DFT results

According to r2SCAN, intermetallic LiIrNiGa (space group Imm2) has a volume of 12 Å³ per atom.
According to r2SCAN, LiSr₂CuO₄ (lithium strontium copper oxide) (space group P4/mmm) has a formation energy of -2.2 eV per atom.
At the SevenNet-l3i5 (machine-learned potential) level, K₃TeO₃F₃ (space group R3) shows a bulk modulus of 30 GPa.
According to HSE06, Tl₂ICl (space group Amm2) (-1% equibiaxial strain in (001)) has a calculated smallest direct gap of 2.345 eV.
At the HSE06 level, YScPt4Zn6 (space group Immm) shows a formation energy of -0.8 eV per atom.
According to PBEsol, K₄SeSO₆ (space group P3m1) (under biaxial strain of -3% in the (0001) plane, other dimensions fixed) has an energy relative to the unstrained cell of 8.770 meV/atom and a mean in-plane stress, positive in tension of -2.757 GPa.
According to HSE06, In₃GaAlN₅ (indium gallium aluminum nitride) (space group R3m) (+3% equibiaxial strain in (101̄0)) has a calculated band gap of 0.9 eV.
According to r2SCAN, IrSb₂ (iridium antimonide) (space group Fm3̄m) has a resistivity at 300 K of 18 μΩ cm.
According to PET-MAD-S 1.6 (machine-learned potential), ZnHg₃SeTe₃ (space group R3m) has an elastic constant C44 of 13.28 GPa, a Poisson's ratio (Hill average) of 0.332, a longitudinal speed of sound in a polycrystal of 2.962 km/s, a transverse speed of sound in a polycrystal of 1.485 km/s and an elastic Debye temperature of 156.1 K.
At the r2SCAN level, Rb₄SeTe (space group R3̄m) shows a volume of 48 Å³ per atom.
At the PBEsol level, MgCd₃SeS₃ (space group Amm2) shows a bulk modulus of 58 GPa.
According to r²SCAN+rVV10, Pb3CdSSe3 (space group Imm2) has a longest distance from Pb to its first shell of neighbours of 3.038 Å.